Simulation summary

At the r2SCAN+rVV10 level, WTe2 on phosphorene shows a binding energy between the layers of 18.8 meV Å⁻², a separation between the two sheets of 3.67 Å and an interface dipole potential step of -0.151 eV.
According to r2SCAN+rVV10, Pm-3m LaPd3(111) on Im-3m W(111) has a W_sep of 3.34 J m-2, a closest atomic contact across the interface of 2.60 Å and a contact potential difference V_CPD of -0.580 eV.
According to r2SCAN+rVV10, an Au₂O₃(100)/YOF(0001) junction has a W_sep of 0.390 J m-2, a closest atomic contact across the interface of 2.58 Å and an interfacial dipole energy of 0.231 eV.
At the DFT (r2SCAN) level, the VZn₂ (001) surface (I4/mmm) shows an E_surf of 1.33 J m-2.
At the r2SCAN+rVV10 level, a BaMoO₃(111)/MoSe₂(0001) junction (remark: this method failed a lab check: work of separation) shows a W_sep of 1.47 J m-2.
At the r2SCAN+rVV10 level, Fd-3m Gd2Ti2O7(100) on C2/c BiVO4(010) shows a W_sep of 1.28 J m-2, a closest atomic contact across the interface of 2.11 Å and an interfacial dipole energy of -0.460 eV.
At the r2SCAN+rVV10 level, CaZrSb (P4/nmm) shows a work of adhesion to the MgO(001) surface from r2SCAN with the rVV10 van der Waals correction of 0.59 J m-2.
At the r2SCAN+rVV10 with HSE06 band edges level, Pmc21 ScAlN2(110) [wurtzite (10-10)] on Fm-3m CdO(100), fit 2 shows a band offset VBM(ScAlN₂) − VBM(CdO) of 1.02 eV and a band offset CBM(ScAlN₂) − CBM(CdO) of 4.36 eV.
At the r2SCAN+rVV10 level, a WSe₂(0001)/MgAl₂O₄(111) junction shows a W_sep of 0.741 J m-2, a closest atomic contact across the interface of 2.43 Å and an interfacial dipole energy of 0.324 eV.
At the r2SCAN+rVV10 level, P63/mmc Nb2AlC(0001) on P6422 TaSi2(0001) shows a W_sep of 5.22 J m-2, a closest atomic contact across the interface of 2.53 Å and a contact potential difference V_CPD of 0.487 eV.
At the r2SCAN+rVV10 with HSE06 band edges level, Pnma LaYO3(110) on P63/mmc MoSe2(0001) shows a band offset VBM(LaYO₃) − VBM(MoSe₂) of -0.654 eV and a band offset CBM(LaYO₃) − CBM(MoSe₂) of 4.30 eV.
At the r2SCAN+rVV10 level, R-3m PtCoO2(0001) on Pca21 ZrO2(110), fit 2 shows a closest atomic contact across the interface of 2.03 Å and an interfacial dipole energy of 1.17 eV.